Calculated properties

Crystal  Symmetry  Functional  Remark  Result  experiment
tetragonal HfCuSiAs  P4/nmm  anisotropic Eliashberg theory in PBEsol  -  superconducting transition temperature from anisotropic Eliashberg theory 0.0 K  -
trigonal ZnGeP$_2$S$_6$  P3  r2SCAN+D4  -  magnetic moment per atom 0.00 μB per atom  -
tetragonal BiOI  P4/nmm  an optimally tuned hybrid (PBE-based)  -  short-range HFX fraction α$_{SR}$ (tuned) 34.7 %; WF spread Ω for the orbital used to tune the hybrid 3.27 Å²  -
BSeBr  P21  HSE06  -  theoretical smallest direct gap 3.10 eV  -
orthorhombic VCoB$_3$  Cmcm  r2SCAN  -  theoretical energy band gap 0.00 eV  -
tetragonal KInS$_2$  I4/mcm  HSE06+D3  -  theoretical energy band gap 3.38 eV  -
hexagonal Ba$_2$CaI$_3$Br$_3$  P$\bar{6}$2m  r2SCAN  -  ε$_∞$ 4.05  -
rhombohedral TlLuTe$_2$  R$\bar{3}$m  r2SCAN+rVV10  without LO-TO splitting  ω$_{max}$(Γ) 140 cm^-1  -
SnWO3F2  P1  r2SCAN  -  D$_{calc}$ 5.78 g cm⁻³; energy above the lowest-energy combination of other phases 53 meV/atom; cohesive energy per atom 5.38 eV atom⁻¹  -
trigonal Sn$_3$Se$_2$S$_4$  P$\bar{3}$m1  r2SCAN+rVV10  -  bulk modulus B$_0$ 35 GPa  -
Li2AuSn  F-43m  anisotropic Eliashberg theory in PBEsol  -  superconducting transition temperature from anisotropic Eliashberg theory 0.2 K  -
orthorhombic ZrTe$_5$ (zirconium pentatelluride)  Cmcm  optB86b-vdW  -  D$_{calc}$ 6.03 g cm⁻³; energy above the lowest-energy combination of other phases -10 meV/atom; electronic density of states at the Fermi level N(E$_F$) 0.05 per eV per atom  density = 6.102 g/cm³ (X-ray lattice constants)